First-principles data

r2SCAN meta-GGA run on PtPd2B in Pnma, No. 62 (remark: +1.06 eV and +0.64 eV on other faces) finished: r²SCAN adsorption energy difference ΔE_H* − ΔE_S* = 1.22 eV